Computed values

According to r²SCAN+rVV10, a (101)-oriented surface of tetragonal TlCuTe (P4/nmm, tetragonal) (remark: perhaps lowered by a distortion) has a surface energy σ of 0.25 J m-2.
At the DFT-r2SCAN level, the (010) surface of Ca5Zr3F22 (P21212) shows a surface energy σ of 0.65 J m-2.
At the r²SCAN+rVV10 level, a (013)-oriented surface of orthorhombic CdSiAsP (I2₁2₁2₁, orthorhombic) shows a surface energy σ of 0.90 J m-2.
According to r²SCAN+rVV10, a (101̄4)-oriented surface of rhombohedral SnSb₃ (R3m, rhombohedral) has a surface energy σ of 0.48 J m-2.